Task: estimate the HSE06 ΔSCF on r2SCAN+rVV10 geometries result for an N atom (bonded to H and 2 C, and to Si of the surface) of intact adsorbed HNMe2 on buckled-dimer Si0.5Ge0.5(100)p(2×2) surface without adsorbates (adsorbate coverage of 0.82 per nm²) (remark: one random arrangement of the alloy).
Answer: N 1s BE (vs. E_vac of the adsorbate-free surface, one-point calibration to experiment) 406.19 eV

Q: What does HSE06 hybrid DFT give for Mg on Si's site next to Sn on Si's site in alpha-quartz SiO2 [P3221] (charge -1, spin 1/2, about C1 symmetry, nucleus: O with 1 Sn at 1.93 Å and 1 Mg at 2.01 Å, with the most spin) (remark: HSE06, which gave the structure, may spread the hole too far)?
A: The principal component of A(¹⁷O) with the smallest absolute value is 38.3 MHz, the ¹⁷O principal hyperfine coupling constant (middle by magnitude) is 44.2 MHz, the oxygen-17 hyperfine interaction tensor eigenvalue farthest from zero is -250 MHz and the core-polarization contribution to the ¹⁷O isotropic hyperfine coupling constant is 84.9 MHz.

Q: What does r2SCAN+rVV10 give for an Al atom (bonded to 3 Cl, and to 2 O of the surface) of intact adsorbed AlCl3 on bare a-Al2O3 (adsorbate coverage of 0.90 per nm²) (remark: one small patch, and a learned potential made the glass; partly dissociated, with a bond stretched by over 18%; a bond of the surface opens)?
A: The shortest Al–Cl bond length is 2.09 angstrom, the largest bond length d(Al–Cl) is 2.61 angstrom, the distance from Al to the nearest surface O atom is 1.82 angstrom, the longest Al–O bond length to the surface is 1.86 angstrom and the height relative to the topmost heavy atom of the surface before adsorption is 1.2 angstrom.

Task: estimate the optB88-vdW//rev-vdW-DF2 result for adsorbed SiH3F on Ni–Si-terminated NiSi(010) (lattice constants ordered b < a < c) (remark: the same calculation in rev-vdW-DF2 missed its lab check).
Answer: surface binding energy of the adsorbate, Eb (negative if bound) -0.78 eV and formation energy w.r.t. HF(g) + SiH4(g) + H2(g) -1.95 eV

Task: estimate the r2SCAN molecular dynamics result for one impact of a neutral 50 eV Ar atom on clean (110) surface of molybdenum (impact at 75° to the surface normal on a slab at 0 K, incoming line at perpendicular distances of 1.79 and 1.24 Å from two uppermost Mo atoms, depth positive below the highest host atom and negative above) (remark: one trajectory, not a mean).
Answer: PE gain (t = 25.9 fs) 0.05 eV, PE gain (t = 30.1 fs) 0.13 eV, PE gain (t = 61.4 fs) 2.96 eV, PE gain (t = 94 fs) 1.56 eV, PE gain (t = 128 fs) 0.77 eV and PE gain (t = 161.9 fs) 0.56 eV

Q: What does DFT-LDA give for rutile TiO2 with 1 Ba_Ti and 1 V_O per 16-f.u. cell (lowest-energy config. found, stress = 0, SG P1, ideal rutile axes, a ≤ b) (remark: the same calculation in r2SCAN+rVV10 missed its lab check; the rutile cell is partly reconstructed; the rutile cell can't hold a distortion that may lower it; the cell is polar, so this may be a frozen ferroelectric's response; undoped rutile TiO2 comes out much too soft)?
A: The soft-mode fraction of the ionic dielectric tensor component ε_ion,cc is 0.17.

Task: estimate the r2SCAN+rVV10 on rev-vdW-DF2 geometries result for an ordered monolayer of the thiol C11H24S (R-SH → RS* + ½ H2, R = undecyl) on bare Ni(111) (4.81 molecules per nm², 1 per cell) (remark: this kind of calculation missed its lab check; such changes were mostly too negative).
Answer: work function change upon coating -1.67 eV

Task: estimate the RPBE result for a supported Sb_5 cluster on Ru(0001) with a quarter-monolayer (2×2) adlayer of hcp-site O (unreacted adsorbed state) (remark: the same calculation in r2SCAN+rVV10 missed its lab check).
Answer: E(heaped or upright) − E(flat-lying) 1.38 eV

Q: What does r2SCAN+rVV10 give for one Ar atom in Zr2Al2O7 with an amorphous structure (at the minimum-energy site of one simulation cell, centre 1.58 Å from the closest atom of the guest-free glass, closest contact Ar···O = 2.54 Å) (remark: not checked against measurements; a learned potential made the glass; bonds of the glass change)?
A: The ΔE_sol (free gas → dissolved state, negative if exothermic) is 2.15 eV and the zero-point energy correction to the solution energy is 0.03 eV.

Q: What does r2SCAN meta-GGA give for B on Ga's site next to O on N's site in wurtzite GaN [P63mc] (charge +1, Cs symmetry, atom: the defect's B, with 3 N as neighbours)?
A: The Einstein wavenumber ν̃_E in the stiffest direction with the remaining atoms held fixed is 810 cm-1, the second-highest vibrational wavenumber from the single-atom partial Hessian (all other atoms frozen) is 791 cm-1 and the lowest principal Einstein frequency of the atom with the rest of the lattice held fixed is 622 cm-1.

Task: estimate the HSE06 hybrid DFT result for Zn on Ga's site next to Zn on Ga's site in β-Ga2O3 [C2/m] (in its lowest form at each charge) (remark: not checked against measurements).
Answer: relaxation volume in charge state 0 9.0 Å³, biaxial strain coefficient of the formation energy, (001) plane, tensile strain positive, charge state q = 0 -222 meV/% and ∂E_form/∂ε for [100] uniaxial loading with free lateral relaxation, tensile strain positive, charge 0 -123 meV/%

Q: What does PBEsol on HSE06 geometries give for the complex formed by Y on the Hf site and Zr on the Hf site (YHf–ZrHf) in HfO2 [No. 29] (charge 0, spin 1/2, about C1 symmetry, nucleus: Hf with 7 O at 2.03 to 2.25 Å, 2.25 Å from the atom with the most spin) (remark: the electron may be partly the host's own; the isotropic part lacks core polarization)?
A: The ¹⁷⁷Hf isotropic hyperfine parameter a_iso is -7.48 MHz and the ¹⁷⁷Hf anisotropic hyperfine parameter b (A∥ = a + 2b) is 0.42 MHz.

Task: estimate the rev-vdW-DF2 result for the surface step Ni(CH2CHCH2)2(ads) → Ni(CH2CHCH2)(ads) + CH2CHCH2(ads) on Al/Ni-terminated NiAl(110) with a preadsorbed CH3CH(CH2)CH3 coverage of 2.1 nm⁻² (periodic surface cell of 0.94 square nanometres).
Answer: d(Ni–C) at the transition state for the bond being cleaved 2.90 angstrom, imaginary frequency of the transition state (magnitude, rigid slab) 77 cm-1, Bader charge on the adsorbate in the transition state (net) -1.13 e and ZPE correction to Ea,fwd -0.03 eV

Q: What does ωB97X-D3(BJ) give for the insertion InF3(g) + GeH2(g) → In(GeH2F)F2(g)?
A: The In Hirshfeld charge (product) is 0.70 e and the Ge Hirshfeld charge (product) is 0.33 e.

Task: estimate the ωB97M-V/SMD//B3LYP-D4 with no outer waters result for aqueous-phase [GeF2(OH)]− (trigonal-pyramidal coordination, total spin 0).
Answer: HOMO energy level (E_HOMO) -8.677 eV, LUMO energy (may be a diffuse state) 1.378 eV, Gibbs energy of solvation in a continuum solvent -266.2 kJ mol⁻¹ and dipole moment relative to the centre of mass 5.32 D

Task: estimate the DD-PBE0 on HSE06 geometries result for the complex formed by Al on the B site and C on the B site (AlB–CB) in h-BN [No. 194] (at the measured lattice, charge 0, spin 1/2, about C1 symmetry, nucleus: Al with 4 N at 1.75 to 2.09 Å, part of the defect, 2.72 Å from the atom with the most spin) (remark: the isotropic part lacks core polarization).
Answer: a_iso(²⁷Al) 23.7 MHz and ²⁷Al dipolar hyperfine coupling b (A∥ = a_iso + 2b) 2.59 MHz